Calculated properties

rev-vdW-DF2//r2SCAN+rVV10 gives WCl5 adsorbed on a full inhibitor layer of acetic acid (bound by AcOH + OH* → C2H3O2* + H2O; 5.4 per nm²) on amorphous Al2O3 with 7.2 OH/nm² (1.11 nm² surface unit cell) (remark: not checked against measurements; one patch of a glass that a learned potential made; the reference layer relaxed to a lower form; the slab has a lower form) an adsorption energy for molecular (undissociated) adsorption, negative if favorable of -1.10 eV.